Calculated properties

formula; space group; system; functional; result
wolframite-type scandium orthotantalate; -; substitutional Ga on the Ta site (Ga_Ta), on 1 of 4 sublattice sites; DD-r²SCANH; "calculated widest gap near the Fermi level 3.063 eV; calculated gap between filled and empty levels 2.932 eV; net spin moment of the cell 2 μB; largest spin moment on one atom 0.841 μB"
In2GaN3; Cc; -; PBEsol; "calculated widest gap near the Fermi level 0.279 eV; calculated gap between filled and empty levels 0.279 eV"
HfTiNbSn; -; (110)-oriented film, ca. 12 Å thick, outermost tin exchanged for aluminum; PBEsol; density of states within about 0.2 eV of the Fermi level 1.058 states/eV per atom
ordered Hg0.25Zn0.75Te; Cm, No. 8; -; Stillinger-Weber (force field); lowest optical phonon at the zone centre (negative if imaginary) 47.70 cm⁻¹